First-principles data

aqueous oxidation of the Si-Si bond of Si(OH)3-SiH3 (a cluster model of silicon) by H2O2 with H3O⁺, multi-step oxidation pathway, 3 extra explicit waters, 1 mol L⁻¹ pre-associated etchant by LC-ωPBE-D3(BJ)/SMD//B3LYP-D4 (remark: this method missed its lab check) => activation free energy at 25 °C (largest rise from the reactants or any earlier minimum) 107.2 kJ mol⁻¹, base-10 logarithm of the per-bond Eyring rate in s⁻¹ at 25 °C and a pre-associated etchant concentration of 1 mol L⁻¹ -6.0
amorphous TiO2 with 4.1 OH per 100 Å² of surface, reaction O-H* + MoO2Cl2 → O-MoO2Cl* + HCl at a full inhibitor layer of (dimethylamino)trimethylsilane (bound by SiMe3(NMe2) + H* → SiC3H9* + C2H7N; 3.4 per nm²), less one molecule per cell,, 1.46 nm² surface unit cell by ωB97M-V//r²SCAN+rVV10 (remark: not checked against measurements; one patch of a glass that a learned potential made) => TS energy relative to separated reactants -0.12 eV, activation barrier from the adsorbed state 0.78 eV, inhibitor-induced shift in transition-state energy (inhibited minus uninhibited surface, each at its best site) 0.66 eV, ΔE_rxn (separated reactants → adsorbed products) -0.61 eV, reaction energy between isolated reactants and isolated products -0.41 eV
(101)-oriented α-cristobalite SiO2 with a single-silanol surface concentration of 4.9 × 10¹⁴ cm⁻², C atom (in a molecule with no bond to the surface; bonded to 2 H and 2 C) of intact adsorbed (2,4-dimethylpentadienyl)(ethylcyclopentadienyl)ruthenium, areal coverage of 0.61 per square nanometer by PBEsol ΔSCF on r²SCAN+rVV10 geometries (remark: its lab check passed, but had no case like this) => C 1s XPS binding energy referred to the vacuum level of the surface before adsorption and calibrated to a single measured peak 290.55 eV
glassy InGaZnO4, O atom (bonded to 2 In and 1 Ga; to 2 In, 1 Ga and 1 Zn without the defect; 1.80 Å from the defect) at interstitial H (charge +1; as a hydroxyl; nearest metals Zn at 2.5 Å, In at 2.6 Å, Ga at 3.0 Å, In at 3.0 Å and In at 3.2 Å) by r2SCAN meta-GGA (remark: not checked against measurements; a learned potential made the glass; includes a lasting rearrangement of the glass; without the cell's charged background, about 0.2 eV higher per unit of positive charge; with the core hole its sign may differ) => O 1s XPS binding energy shift (initial-state approximation) referenced to the mean of all O sites in the defect-free film -0.50 eV, change in the atom's initial-state O 1s binding energy on introducing the defect -0.37 eV
one N atom replacing one O atom in amorphous Ga-Zn oxide (Ga:Zn atomic ratio 5:1), site: O, original bonds: O–Ga 1.83 Å, O–Ga 1.84 Å, O–Ga 1.92 Å by DD-PBE0 (remark: a learned potential made the glass; not checked against measurements, and a related check on crystals missed; a single hole may be bound too weakly; one site in one model) => effective two-electron correlation energy (U_eff) 0.06 eV
HZO (Pc, no. 7), Cu_{Hf}, polar orthorhombic phase, Hf and Zr in alternate (001) planes, charge 0, spin 3/2, about C1 symmetry, nucleus: O with 1 Cu at 1.98 Å, 1 Hf at 2.12 Å and 2 Zr at 2.14 to 2.27 Å, 1.98 Å from the atom with the most spin by r²SCAN on HSE06 geometries (remark: a lower, rearranged state exists; in a test radical the isotropic part was over 25% off the all-electron value) => isotropic ¹⁷O hyperfine constant A_iso -20.6 MHz, oxygen-17 anisotropic hyperfine constant b, defined by A∥ = a + 2b -10.9 MHz
N2 adsorbed on the Mo(110) surface precovered with 10.7 × 10^14 O atoms/cm², 1.12 nm² surface supercell by optB88-vdW//rev-vdW-DF2 (remark: the same calculation in rev-vdW-DF2 missed its lab check on clean surfaces; the layer has a lower arrangement that the search missed) => ΔE_ads (negative for stable adsorption) -0.67 eV, change in E_ads with respect to the pristine surface (positive = less strongly bound) 0.83 eV
gas-phase reaction SiCl2(NH3) → SiCl2 + NH3 by ωB97M-V//PBE0-D3(BJ) (remark: not checked against measurements) => bond dissociation energy at 298 K (as an enthalpy) 86.0 kJ mol⁻¹, Gibbs free energy of reaction at 298 K and 1 bar 45 kJ mol⁻¹, Gibbs free energy of reaction at 500 K and 1 bar 16 kJ mol⁻¹, Gibbs free energy of reaction at 700 K and 1 bar -11 kJ mol⁻¹
the reaction NH3* + I* → NH2* + HI* on Al-terminated γ-TiAl(110) by r²SCAN+rVV10//rev-vdW-DF2 (remark: the same calculation in rev-vdW-DF2 missed its lab check; a lower minimum lies just before the saddle; only an estimate, as no saddle converged; the slab's lower magnetic state isn't used) => barrier height from the separately adsorbed reactants 1.90 eV
gas-phase reaction PH2I → PH + HI by PBE0-D3(BJ) => modulus of the imaginary harmonic frequency of the transition structure 129 cm⁻¹, P-H distance of the breaking bond at the TS 3.047 Å, P-I distance of the breaking bond at the TS 3.902 Å, forming I-H bond length in the transition state 1.613 Å
loss of one Cl from SiCl3OC(CH3)(CHC(CH3)(O))* to form SiCl2OC(CH3)(CHC(CH3)(O))* and Cl* on mixed Ni/Si-terminated NiSi(111) by harmonic transition-state theory on optB88-vdW//rev-vdW-DF2 (remark: the same calculation in rev-vdW-DF2 missed its lab check on barriers; the surface itself rearranges; the saddle is mainly another motion than the bond's breaking) => log10 kb (s⁻¹ per site, unit coverages) at 300 °C -8.6
isolated neutral B–Os atom pair, putative electronic ground state by scalar-relativistic r²SCAN => HOMO energy at 1.1 Å -4.53 eV, HOMO energy at 1.2 Å -4.35 eV, HOMO energy at 1.3 Å -4.25 eV, HOMO energy at 1.4 Å -4.18 eV, HOMO energy at 1.5 Å -5.33 eV
tungsten pentachloride (C2/m, no. 12) by optB88-vdW//rev-vdW-DF2 (remark: not checked against measurements; open d shells are described poorly without a U) => Gibbs formation energy at 200 °C under 1 bar Cl2, from solid W, harmonic phonons -0.771 eV per atom, Gibbs formation energy at 300 °C under 1 bar Cl2, from solid W, harmonic phonons -0.709 eV per atom, Gibbs formation energy at 400 °C under 1 bar Cl2, from solid W, harmonic phonons -0.648 eV per atom
bare GaN(10-10) slab, etch step CHF3(g) → CF2 (near the surface, with no covalent bond to it) + F (on 1 Ga) + H (on 1 N) (CHF3 breaking its C-F bond), 0.99 nm² supercell by RPBE//r²SCAN+rVV10 (remark: not checked against measurements) => E_ads = E(surface + reactant) − E(surface) − E(reactant) 0.09 eV, E_rxn (product minus isolated reactants) 0.28 eV
amorphous Ga-Zn oxide (Ga:Zn = 1:1), Ga atom (neighbours O at 1.83, 1.87, 1.89 and 1.91 Å; nearest metal Ga at 3.08 Å; 4.4 Å from the defect) at an O vacancy holding one H (charge 0; as H on metal; the missing O was bonded to 1 Ga and 3 Zn; nearest metals Zn at 1.7 Å, Zn at 2.0 Å, Ga at 2.2 Å, Zn at 2.7 Å and Ga at 3.3 Å) by LAK on r²SCAN geometries (remark: not checked against measurements; a learned potential made the glass; the isotropic part lacks core polarization; this form is never the stable one in HSE06) => ⁶⁹Ga isotropic hyperfine coupling constant 27.9 MHz, smallest-magnitude principal value of the ⁶⁹Ga hyperfine tensor 27.0 MHz, ⁶⁹Ga hyperfine principal value (intermediate in magnitude) 27.3 MHz, largest-magnitude principal component of the gallium-69 hyperfine interaction 29.5 MHz
(11-20) surface of α-AlF3, reaction AlCl* + F* + SiCl4(g) → AlCl2* + SiFCl3(g) at a top Al atom (originally bonded to 5 F), surface unit cell of 1.39 nm² by HSE06-D3(BJ)//r²SCAN+rVV10 (remark: not checked against measurements; a state may be metastable) => energy change on ligand uptake 0.28 eV
WC-type ruthenium monoboride by optB88-vdW//rev-vdW-DF2 (remark: not checked against measurements) => harmonic ΔG of formation at 200 °C -0.301 eV per atom, harmonic ΔG of formation at 300 °C -0.301 eV per atom, harmonic ΔG of formation at 400 °C -0.301 eV per atom
bare β-Si3N4(0001), reaction SiH3(NiPr2) → SiH3* + NiPr2* (dissociative adsorption), 1.50 nm² surface cell by r²SCAN+rVV10 (remark: not checked against measurements) => reaction energy (from the separated reactants to the product, at the best site found) -3.60 eV
coherently strained Zn on Ir(111), 3 ML coverage by r²SCAN+rVV10 => workfunction 4.41 eV, closest film–substrate contact to Ir, first film layer 2.64 Å, mean Bader charge per first-layer atom 0.23 e, absolute Hirshfeld spin moment per atom of the top layer 0.00 μ_B
gaseous Si(iBu)Cl3⁻, doublet, anion of: trichloro(isobutyl)silane by ωB97X-D3(BJ) => Hirshfeld charge on Si 0.17 e, Hirshfeld charge on the isobutyl ligand -0.24 e, lowest Hirshfeld partial charge on any Cl atom -0.34 e, maximum Hirshfeld atomic charge q_max(Cl) -0.24 e, spin population (Hirshfeld) of the silicon atom 0.54, Hirshfeld spin population on the isobutyl ligand 0.06
ZrO2:Ge (Pca2₁, Ge on 6.25% of cation sites), Zr30Ge2O64 SQS (one configuration), (001) film strained biaxially by +2%, collective polarization reversal, anions crossing the cation planes, Pbcm-mediated by HSE06 on r²SCAN+rVV10 geometries (remark: not checked against measurements) => energy barrier for polarization reversal 240.5 meV per formula unit
the fourth transition state in the aqueous cleavage of the Si-N bond of Si(OH)3-NHSiF3 (a cluster model of silicon nitride) by H3PO4, 3 further explicit waters, etchant at 1 mol/L, associative path; at this point: Si-N breaks and 2 H transfers by B3LYP-D4/C-PCM => length of the Si–N bond to the leaving group 2.431 Å, magnitude of the imaginary frequency ν‡ 140 cm⁻¹
Ir(111), with a quarter layer of O in fcc hollows (2×2), Cl atom (bonded to Si; one of 2 alike) of intact adsorbed SiH2Cl2, coverage 0.98 per nm² by r²SCAN ΔSCF on r²SCAN+rVV10 geometries (remark: not checked against measurements; at best metastable, as a reacted form is lower) => Cl 2p3/2 BE shift (after adding the work function of the surface without adsorbates, reference: Cl attached to Si in SiH2Cl2 vapor) -1.02 eV, Cl 2p3/2 BE shift, initial-state part (adsorbate-free surface WF added, reference: Cl bonded to Si in gas-phase SiH2Cl2) 1.06 eV, final-state component ΔE_final of the Cl 2p3/2 shift from Cl bonded to Si in SiH2Cl2 gas, after addition of the work function of the surface without adsorbate -2.08 eV
In-Zn-O in the amorphous phase (In:Zn at. ratio 1:5), O atom (of a hydroxyl; neighbours Zn at 2.01 Å (which has 4 O), Zn at 2.08 Å (5 O), In at 2.25 Å (5 O); H at 0.991 Å; 0.99 Å from the defect) at interstitial H (charge +1; as a hydroxyl; nearest metals Zn at 2.4 Å, In at 2.8 Å, Zn at 2.8 Å, Zn at 2.8 Å and In at 2.9 Å) by HSE06 ΔSCF on r²SCAN geometries (remark: a learned potential made the glass; includes a lasting rearrangement of the glass; without the cell's charged background, about 0.2 eV higher per unit of positive charge) => core-electron binding energy shift ΔCEBE of O 1s from the O mean in the defect-free film 1.44 eV
bulk LaF3 (P-3c1), etch reaction LaF3(s) + 3 HBr(g) → LaBr3(g) + 3 HF(g) by r²SCAN+rVV10 => overall reaction energy, normalized per atom removed 4.54 eV
monoclinic hafnia, N_{O}, oxygen site having 3 hafnium neighbours, mean distance 2.08 Å, excess of spin-up over spin-down worth 1 μB at charge +2 and 0 μB at charge +1, charge +2 relaxed to a metastable form by HISS (remark: one charge is never the lowest (negative U); the host also self-traps holes; such values missed their lab check) => vertical photoluminescence energy for hole capture at charge +1 0.68 eV, E_opt (vertical), hole photoionization to the valence band from charge +2 3.63 eV
clean (110) surface of RuAl, Cl atom (in Cl2Si; bonded to Si) of reacted SiCl4 (split into Cl2Si (on Ru) and 2 × Cl (on Al and Ru)), areal coverage of 1.00 per square nanometer by RPBE ΔSCF on r²SCAN+rVV10 geometries (remark: its lab check passed, but had no case like this; other products may be lower) => binding energy Eb of the chlorine 2p3/2 level with respect to the Fermi energy after calibration to one experimental line 199.24 eV
aqueous cleavage of the B-N bond of B(OH)2-NHB(NH2)2 (a cluster model of boron nitride) by HF with H3O⁺, reactants plus 3 explicit H2O, preformed etchant complex conc. 1 M, associative mechanism by ωB97M-V/SMD//B3LYP-D4 (remark: this method missed its lab check) => activation free energy at 25 °C (largest rise from the reactants or any earlier minimum) 38.8 kJ mol⁻¹, base-10 logarithm of the per-bond Eyring rate in s⁻¹ at 25 °C and a pre-associated etchant concentration of 1 mol L⁻¹ 6.0
amorphous phase of In-Ga-Zn-O with 5:1:6 cation stoichiometry, In atom (bonded to 6 O; to 5 O without the defect; 2.93 Å from the defect) at an O vacancy (charge 0; the missing O was bonded to 3 In and 1 Zn; nearest metals In at 1.5 Å, Zn at 1.8 Å, In at 2.3 Å, In at 2.9 Å and Zn at 3.3 Å) by r2SCAN meta-GGA (remark: not checked against measurements; a learned potential made the glass; with the core hole its sign may differ) => In 1s XPS binding energy shift (initial-state approximation) referenced to the mean of all In sites in the defect-free film 0.18 eV, change in the atom's initial-state In 1s binding energy on introducing the defect 0.16 eV
rutile cell of 8 TiO2 formula units in which 1 Er and 1 Ta occupy Ti sites, lowest-energy configuration found, relaxed to zero stress, space group Cm, parent rutile axes with a ≤ b by DFT-LDA (remark: not checked against measurements; the cell is polar, so this may be a frozen ferroelectric's response; undoped rutile TiO2 comes out much too soft; includes local shifts around the defects) => ionic contribution to the polarization based on formal charges 3.0 μC/cm2
isolated neutral Al–Rb atom pair, zero of energy at infinitely separated atoms, lowest electronic state obtained by scalar-relativistic LDA (remark: not checked against measurements) => pair interaction energy at an interatomic distance of 0.2 Å 9093.0 eV, pair interaction energy at an interatomic distance of 0.25 Å 5663.9 eV, pair interaction energy at an interatomic distance of 0.3 Å 3687.1 eV, pair interaction energy at an interatomic distance of 0.35 Å 2515.5 eV, pair interaction energy at an interatomic distance of 0.4 Å 1793.7 eV, pair interaction energy at an interatomic distance of 0.45 Å 1326.0 eV
Cu(111) (clean surface), reaction Ru(EtCp)2 → Ru(EtCp)* + EtCp* (Ru(EtCp)2 = bis(ethylcyclopentadienyl)ruthenium) at a full inhibitor layer of aniline (bound by aniline → C6H6N* + ½ H2; 5.4 per nm²), 1.48 nm² periodic slab, gas held at 10 Pa by transition-state theory on rev-vdW-DF2//r²SCAN+rVV10 (remark: not checked against measurements; a surface atom is drawn up, over an unknown barrier; from a constrained structure, not a true saddle; with estimated vibrations) => log10[k(250 °C)/s⁻¹] for the adsorbed precursor state reacting -19.7